DFT results

BaSrCa₂Cu [#123] / PET-OMat-S (machine-learned potential) (remark: without LO-TO splitting) / highest optical phonon frequency at Γ: 177 cm^-1
Li₂YSbTe₂Se₂ [#10] / PET-OMAD-S (machine-learned potential) / Debye temperature derived from elastic moduli: 233.8 K
Ga₄Al₂N₅Sb [#156] / GGA-PBEsol / average volume per atom: 13.5 Å³ per atom
Co2PtNi [I4/mmm], -1% biaxial strain in the (100) plane / PET-OMat-S (machine-learned potential) / minimum optical phonon frequency ω_min at the Γ point (imaginary modes negative): 155.4 cm^-1
CsKRb₂Li₄Te₄ [#107], biaxially strained by +0.75% in the (001) plane / GGA-PBEsol / strain-induced change in total energy: 0.368 meV atom⁻¹ / average in-plane stress (σxx + σyy)/2 (tensile > 0): 0.248 GPa
hawleyite (CdS), under +2.25% shear between [001] and [110] / GGA-PBEsol / strain-induced change in total energy: 1.025 meV atom⁻¹ / shearing stress (τ): 0.592 GPa
Ba3Br2Cl4 [Amm2] / TASK (remark: doubtful) / directionally averaged hole effective mass (harmonic mean): 1.602 m0
TiSiC₂ [#160] / SOGGA (remark: doubtful) / me*: 0.77 m0
Ruddlesden-Popper Ba₂SnO₄ [#139], under uniaxial strain of -1% in the [110] direction / r2SCANh+SOC / calculated band gap: 4.31 eV
CaSc₂O₄ [#227] / MS1 / enthalpy of formation: -3.55 eV/atom
inverse Heusler Ti₂CoGa / WC / calculated band gap: 0.00 eV
Li₄SrSb₂ [#166] / BEEF-vdW / me*: 0.37 m0